Calculated properties

r2SCAN+U shifted to the HSE06 gap gives Mn4O7 (space group P-1, triclinic) a long-wavelength refractive index of 3.18, an electronic contribution to the dielectric constant of 10.1, a real part of the complex refractive index at 589 nm of 3.24, a birefringence in the long-wavelength limit of 0.386, an optical anisotropy Δn (589 nm) of 0.520 and a lowest photon energy with direct absorption coefficient α_dir ≥ 1 μm⁻¹ of 1.20 eV.